* amorphous In-Ga-Zn oxide (In:Ga:Zn = 3:2:1), Ga atom (bonded to 4 O; 3.95 Å from the defect) at an O vacancy (charge 0; the missing O was bonded to 3 In and 1 Ga; nearest metals In at 1.4 Å, Ga at 2.1 Å, In at 2.3 Å, In at 2.6 Å and Zn at 3.3 Å): r²SCAN (remark: not checked against measurements; a learned potential made the glass; it may ionize in a larger cell; with the core hole its sign may differ) initial-state Ga 1s binding-energy shift (relative to its element's mean in the defect-free film) 0.34 eV, initial-state Ga 1s binding-energy shift (relative to the same atom without the defect) 0.28 eV
* a-InGaZnO$_4$ obtained at a quenching rate of 270 K ps⁻¹, Ga atom (bonded to 4 O; 3.41 Å from the defect) at interstitial H (charge -1; as a hydroxyl; nearest metals Zn at 2.5 Å, Ga at 2.8 Å, In at 2.9 Å, Zn at 3.0 Å and Ga at 3.1 Å): r²SCAN (remark: not checked against measurements; a learned potential made the glass; metals trap two of the electrons, and in HSE06 such forms are almost never as stable as charge +1; includes a lasting rearrangement of the glass; without the cell's charged background, about 0.2 eV higher per unit of positive charge; with the core hole its sign may differ) initial-state Ga 1s binding-energy shift (relative to its element's mean in the defect-free film) 0.15 eV, initial-state Ga 1s binding-energy shift (relative to the same atom without the defect) 0.06 eV